First-principles data

With HISS, we obtain for V_O with added Cl near the a-HfO2/a-In2O3 interface (6.5 Å into the amorphous In2O3 from interface 1) (remark: one site in one model; shallow levels aren't counted) a thermodynamically stable charge state for all Fermi levels in the gap of amorphous In2O3 of 1 e.